- clean W(110) surface, reaction SiMe(NMe2)3 → C7H20N3Si* + H* (by C-H scission; SiMe(NMe2)3 = tris(dimethylamino)(methyl)silane), A = 1.13 nm² per cell: RPBE//r²SCAN+rVV10 (remark: not checked against measurements) reaction energy (from the separated reactants to the adsorbed products, with the surface annealed) 0.14 eV
- a-InGaZnO₄ at a low density of 4.75 g/cm³, O atom (bonded to 2 In and 1 Ga; 3.57 Å from the defect) at an O vacancy (charge 0; the missing O was bonded to 1 In, 1 Ga and 1 Zn; nearest metals In at 1.7 Å, Ga at 1.7 Å, Zn at 2.4 Å, Ga at 3.0 Å and Zn at 3.7 Å): r²SCAN (remark: not checked against measurements; a learned potential made the glass; with the core hole its sign may differ) initial-state O 1s binding-energy shift (relative to its element's mean in the defect-free film) -0.02 eV, initial-state O 1s binding-energy shift (relative to the same atom without the defect) -0.23 eV
- gaseous fluorotrimethylsilane (SiMe3F), Si atom (bonded to F and 3 C), molecule in vacuo: HSE06 ΔSCF on r²SCAN+rVV10 geometries core-level Si 2p3/2 binding energy (from the vacuum level, calibrated to one measured line) 107.09 eV, core-level Si 2p3/2 binding-energy shift (relative to Si bonded to 4 H in gaseous SiH4) -0.01 eV
- dissociative electron attachment to gas-phase CoOI yielding I⁻ and CoO: PBE0-D3(BJ)//ωB97X-D3(BJ) (remark: not checked against measurements) thermochemical threshold energy at 0 K -0.04 eV
- Si(100)-(2×1), with one F on each dimer atom, etch step (*Ge)(*Si)SiF2 + HF(g) → (*Si)SiF3 + *GeH (HF breaking the Si-Ge back bond; once the site has reacted with 1 F2; Ge in place of one of the site's Si neighbours), 1.18 nm² cell: ωB97M-V//r²SCAN+rVV10 (remark: not checked against measurements) adsorption energy before reaction (negative if bound) -0.35 eV, reaction energy (from the separated reactants to the product) -1.16 eV
- amorphous Ga-Zn-O with Ga:Zn = 2:1, O atom (neighbours Ga at 1.84 Å (which has 4 O), Ga at 1.84 Å (3 O), Zn at 1.96 Å (4 O); 2.39 Å from the defect) at an O vacancy holding one H (charge -1; as H on metal; the missing O was bonded to 3 Ga; nearest metals Ga at 1.8 Å, Ga at 2.4 Å, Ga at 2.5 Å, Ga at 2.6 Å and Zn at 3.0 Å): LAK on r²SCAN geometries (remark: such values missed their lab check; a learned potential made the glass; metals trap two of the electrons, and in HSE06 such forms are almost never as stable as charge +1) quadrupole coupling C_Q of ¹⁷O 5.07 MHz, field-gradient asymmetry η 0.43
- K6ZnBi5 (Pmmn), r2SCAN structure, axes a < c < b: GGA-PBEsol (remark: without dispersion, so weakly bound layers or chains may lie too far apart; its Fermi surface is small, so slight doping could change this greatly) product ρλ of resistivity and mean free path (constant mean free path, along a) 53.8 ×10⁻¹⁶ Ω m², product ρλ of resistivity and mean free path (constant mean free path, along b) 5480 ×10⁻¹⁶ Ω m², product ρλ of resistivity and mean free path (constant mean free path, along c) 9230 ×10⁻¹⁶ Ω m², product ρλ of resistivity and mean free path (constant mean free path, from the conductivity's mean over directions) 159 ×10⁻¹⁶ Ω m²
- gas-phase reaction GeCl2(OH)2 → GeCl2(OH) + OH: a collision-limit estimate on r²SCAN-D4//PBE0-D3(BJ) (remark: not checked against measurements) log10 of an upper bound on the high-pressure rate constant in s⁻¹ (200 °C) -25.4, log10 of an upper bound on the high-pressure rate constant in s⁻¹ (300 °C) -17.8, log10 of an upper bound on the high-pressure rate constant in s⁻¹ (400 °C) -12.4
- monoclinic hafnium oxide, Br replacing O, O site, CN = 3 (Hf), d_avg = 2.08 Å, M = 1 μB (q = +2), 0 μB (q = +1): HSE (remark: it has rearranged away from the named sites; one charge is never the lowest (negative U); such energies were too low in their lab check) vertical emission energy if radiative (electron capture at charge +2) 3.62 eV
- the Σ7 (321)[-111] symmetric tilt grain boundary in diamond-cubic Ge: r²SCAN radius of the largest interstitial hole, to the nearest nucleus 2.89 Å
- the gas-phase reaction Si(nPr)(OMe)3 + H2O → Si(nPr)(OH)(OMe)2 + MeOH: PBE0-D3(BJ) (remark: not checked against measurements) reaction enthalpy at 298 K 0.6 kJ/mol, reaction entropy at 298 K and 1 bar 15 J/(mol K)
- GaN (P63mc) with Ge on 2.08% of the Ga sites (9.2×10²⁰ cm⁻³), periodic array of neutral dopants, at the undoped r2SCAN lattice, no spin-orbit coupling: TASK on r²SCAN geometries (remark: the same calculation in HSE06 missed its lab check) rise of the absorption edge (undoped host with as many electrons in rigid bands) 1.313 eV, optical effective mass (undoped host with as many electrons in rigid bands) 0.406 m_e, unscreened plasma energy (undoped host with as many electrons in rigid bands) 1.76 eV
- gas-phase dissociation CuCl(thf) → Cu(thf) + Cl, thf: tetrahydrofuran: ωB97M-V//ωB97X-D3(BJ) (remark: not checked against measurements) bond dissociation energy at 0 K 4.90 eV
- a-InGaZnO (In:Ga:Zn = 3:1:2), O atom (bonded to 1 In, 1 Ga and 2 Zn at 1.87 to 2.38 Å), quenched sample no. 7, free of defects: r²SCAN with semicore states (remark: such values missed their lab check; a learned potential made the glass) quadrupole coupling C_Q of ¹⁷O 2.09 MHz
- antimony at the coincidence-lattice interface of copper (111) with the (0001) face of β-phase Si₃N₄, one impurity atom per 0.50 nm², near-coincidence match of 9:1 surface cells, in-plane rotation 0°, misfit accommodated by straining Si₃N₄ -0.3% and -0.3%: GGA-PBEsol (remark: not checked against measurements; an idealized interface, with no sites tried inside the Si3N4) segregation energy from a substitutional site in bulk Cu (negative if bound) (most stable site) -0.60 eV
- initially clean Cu(110) after adsorption of 1.4 I atoms per nm², reaction HI(g) → I(surface) + 1/2 H2(g), surface area of 0.72 nm² per cell: r²SCAN+rVV10 (remark: this method missed its lab check) mean reaction energy (from zero up to this coverage) -2.22 eV